Calculated properties

formula, space group, system, method, remark, result
FePt4Zn, P4/mmm, "(110) surface, 3.9 Å film", PBEsol+DMFT, -, largest screened d-shell local moment in the paramagnetic phase 2.971 μ_B; maximum equal-time d-shell moment 3.106 μ_B
Co2Sc, P6_3/mmc, -, PBEsol+DMFT, -, largest screened d-shell local moment in the paramagnetic phase 0.366 μ_B; maximum equal-time d-shell moment 1.497 μ_B; quasiparticle mass enhancement 1/Z 1.640
IrMnCaGe2, I-4m2, -, PBEsol+DMFT, -, largest screened d-shell local moment in the paramagnetic phase 2.674 μ_B; maximum equal-time d-shell moment 3.032 μ_B
chromium gallium carbide MAX phase, P6_3/mmc, "Re substitutional on Cr, 1 in 16", PBEsol+DMFT, -, largest screened d-shell local moment in the paramagnetic phase 0.602 μ_B; maximum equal-time d-shell moment 2.044 μ_B
hexagonal nickel nitride, -, -, PBEsol+DMFT, -, largest screened d-shell local moment in the paramagnetic phase 0.095 μ_B; maximum equal-time d-shell moment 1.073 μ_B
V2ZrN, P4/nmm, -, PBEsol+DMFT, -, largest screened d-shell local moment in the paramagnetic phase 0.427 μ_B; maximum equal-time d-shell moment 1.933 μ_B; quasiparticle mass enhancement 1/Z 1.356
CoPt9Sn2, P4/mmm, -, PBEsol+DMFT, not the ground state, largest screened d-shell local moment in the paramagnetic phase 1.815 μ_B; maximum equal-time d-shell moment 1.953 μ_B
TiCo3Al2, P4/mmm, "(110) surface, 4.1 Å film", PBEsol+DMFT, -, largest screened d-shell local moment in the paramagnetic phase 0.510 μ_B; maximum equal-time d-shell moment 1.609 μ_B; quasiparticle mass enhancement 1/Z 1.623
eta-Cu2Ti4O, -, -, PBEsol+DMFT, -, largest screened d-shell local moment in the paramagnetic phase 0.429 μ_B; maximum equal-time d-shell moment 1.688 μ_B
β-GaCo, -, "Ca substitutional on Ga, 12.5% Ca", PBEsol+DMFT, -, largest screened d-shell local moment in the paramagnetic phase 0.154 μ_B; maximum equal-time d-shell moment 1.369 μ_B
ZrHfCr2N4, R3m, -, PBEsol+DMFT, -, largest screened d-shell local moment in the paramagnetic phase 2.460 μ_B; maximum equal-time d-shell moment 2.791 μ_B
In5MnLa, P4/mmm, -, PBEsol+DMFT, -, largest screened d-shell local moment in the paramagnetic phase 3.215 μ_B; maximum equal-time d-shell moment 3.419 μ_B
HgMnC4N4Se4, I-4, "Si substitutional on C, 1 in 8", PBEsol+DMFT, -, largest screened d-shell local moment in the paramagnetic phase 4.670 μ_B; maximum equal-time d-shell moment 4.707 μ_B
V3Ta2TiC3, P3m1, -, PBEsol+DMFT, -, largest screened d-shell local moment in the paramagnetic phase 0.201 μ_B; maximum equal-time d-shell moment 1.809 μ_B
L12 Ni3Pt, -, -, PBEsol+DMFT, -, largest screened d-shell local moment in the paramagnetic phase 0.318 μ_B; maximum equal-time d-shell moment 1.056 μ_B
Ni6CrSb, P4/mmm, "Mn substitutional on Ni (next to 2 Cr, 8 Ni and 2 Sb), 1 in 24", PBEsol+DMFT, -, largest screened d-shell local moment in the paramagnetic phase 3.237 μ_B; maximum equal-time d-shell moment 3.461 μ_B
L10 FeNi, P4/mmm, "(110) surface, 8.7 Å film", PBEsol+DMFT, -, largest screened d-shell local moment in the paramagnetic phase 2.673 μ_B; maximum equal-time d-shell moment 2.839 μ_B
SnFe5(110) surface, C2/m, 14.2 Å film, PBEsol+DMFT, -, largest screened d-shell local moment in the paramagnetic phase 2.584 μ_B; maximum equal-time d-shell moment 2.760 μ_B
Bi2PtNi, P-3m1, -, PBEsol+DMFT, -, largest screened d-shell local moment in the paramagnetic phase 0.093 μ_B; maximum equal-time d-shell moment 0.973 μ_B; quasiparticle mass enhancement 1/Z 1.214
V2CS, R-3m, "neutral S vacancy, 28-atom cell", PBEsol+DMFT, -, largest screened d-shell local moment in the paramagnetic phase 0.217 μ_B; maximum equal-time d-shell moment 1.811 μ_B
FeB, Cmcm, "Sc substituting for Fe, 1 in 12", PBEsol+DMFT, -, largest screened d-shell local moment in the paramagnetic phase 1.095 μ_B; maximum equal-time d-shell moment 1.980 μ_B
FeCo4, -, "(0001) film, about 8 Å thick ({111} on the underlying cubic axes), with Mn for the outermost Co", PBEsol+DMFT, -, largest screened d-shell local moment in the paramagnetic phase 3.950 μ_B; maximum equal-time d-shell moment 4.032 μ_B
Heusler GaCo2Hf, -, "neutral Hf vacancy, 32-atom cell", PBEsol+DMFT, -, largest screened d-shell local moment in the paramagnetic phase 0.331 μ_B; maximum equal-time d-shell moment 1.463 μ_B
PdMnTe, R3m, -, PBEsol+DMFT, -, largest screened d-shell local moment in the paramagnetic phase 4.183 μ_B; maximum equal-time d-shell moment 4.239 μ_B
NiBa2P, R3m, -, PBEsol+DMFT, -, largest screened d-shell local moment in the paramagnetic phase 0.066 μ_B; maximum equal-time d-shell moment 0.909 μ_B
Ni12Co2TiZr, I4/mmm, -, PBEsol+DMFT, -, largest screened d-shell local moment in the paramagnetic phase 1.497 μ_B; maximum equal-time d-shell moment 1.815 μ_B
Pt3V, Pm-3m, -, PBEsol+DMFT, -, largest screened d-shell local moment in the paramagnetic phase 1.297 μ_B; maximum equal-time d-shell moment 2.191 μ_B; quasiparticle mass enhancement 1/Z 2.038
Ti3VTe6, R-3, -, PBEsol+DMFT, -, largest screened d-shell local moment in the paramagnetic phase 2.712 μ_B; maximum equal-time d-shell moment 2.994 μ_B
Nb2Cr2C3Si, P3m1, "Mn substitutional on Cr (site 2 of 4), 25% Mn", PBEsol+DMFT, -, largest screened d-shell local moment in the paramagnetic phase 2.028 μ_B; maximum equal-time d-shell moment 2.643 μ_B
MoZrHfS6, P312, -, PBEsol+DMFT, -, largest screened d-shell local moment in the paramagnetic phase 1.208 μ_B; maximum equal-time d-shell moment 2.075 μ_B
Ni8CoMn2Fe, P-31m, -, PBEsol+DMFT, -, largest screened d-shell local moment in the paramagnetic phase 3.273 μ_B; maximum equal-time d-shell moment 3.497 μ_B
ZnAgAuPt, P4mm, "Mn substitutional on Pt, 1 in 8", PBEsol+DMFT, -, largest screened d-shell local moment in the paramagnetic phase 3.762 μ_B; maximum equal-time d-shell moment 3.857 μ_B